Computed values

1. ZnGaAsS (R3m, no. 160), point defect V<sub>As</sub>, at the allowed chemical potentials that minimize its formation energy: r2SCAN with HSE06 band edges (remark: further charges may be stable) E<sub>form</sub> at the VBM (q = +3) 1.89 eV, E<sub>form</sub> at the VBM (q = +2) 2.14 eV, E<sub>form</sub> at the VBM (q = +1) 1.81 eV, E<sub>form</sub> at the VBM (q = 0) 2.56 eV, E<sub>form</sub> at the VBM (q = -1) 3.34 eV, E<sub>form</sub> at the VBM (q = -2) 5.02 eV
2. GaAl<sub>2</sub>N<sub>3</sub> (Cc, no. 9), point defect V<sub>Ga</sub>, at the allowed chemical potentials that minimize its formation energy: r2SCAN with HSE06 band edges E<sub>form</sub> at the VBM (q = +3) 4.92 eV, E<sub>form</sub> at the VBM (q = -2) 11.85 eV, E<sub>form</sub> at the VBM (q = -3) 15.16 eV